According to TASK, V_O + H near the interface of m-HfO2(001) on amorphous SiO2 (depth in a-SiO2 = 0.6 Å, relative to interface 1) (remark: one site in one model; a metastable level in HSE06; the passivant doesn't stay bonded at the defect; the same calculation in HSE06 missed its lab check) has a transition level above valence band of monoclinic HfO2 (+2/+1) of 1.20 eV.